DFT results

Compound & System & Method & Remark & Isotropic hyperfine interaction constant of the ¹⁷O nucleus [MHz] & ¹⁷O hyperfine tensor eigenvalue closest to zero [MHz] & Intermediate-magnitude principal value of the ¹⁷O hyperfine tensor [MHz] & Principal ¹⁷O HFCC (largest in magnitude) [MHz] \\
\hline
melt-quenched amorphous InGaZnO4 (quench rate 3 K/ps) & O atom (neighbours Ga at 1.81 Å (which has 4 O), Zn at 1.97 Å (5 O), In at 2.05 Å (4 O); 3.57 Å from the defect) at an O vacancy holding one H (charge 0; as H on metal; the missing O was bonded to 2 In, 1 Ga and 1 Zn; nearest metals In at 1.6 Å, Ga at 2.3 Å, Zn at 2.3 Å, In at 2.4 Å and Ga at 3.4 Å) & HSE06 on r2SCAN geometries & not checked against measurements; a learned potential made the glass; it may ionize in a larger cell; this form is never the stable one in HSE06 & -54.4 & -42.3 & -42.6 & -78.2 \\